Simulation summary

[r²SCAN+rVV10] Ba₂ZnO₃ (C2/c, No. 15), manganese dopant on a zinc site (Mn_{Zn}), substituted fraction x = 1/4 (remark: doubtful: differences from other cells or methods may come from unequal k-meshes, smearings or other settings): largest on-site spin moment = 3.994 μB
[HSE06] GdPdBi, (110)-oriented film, thickness of about 12 Å, with substitution of the outermost Gd by Y: largest on-site spin moment = 7.054 μB
[r²SCAN] LiFePb₂O₆, (010)-oriented film, slab thickness of about 8 Å, indexed in the ordered cell, Pb atoms nearest the surface replaced with Sn: largest on-site spin moment = 4.030 μB
[LDA] NaZr₂VF₁₁ (C2/m, No. 12): largest on-site spin moment = 2.614 μB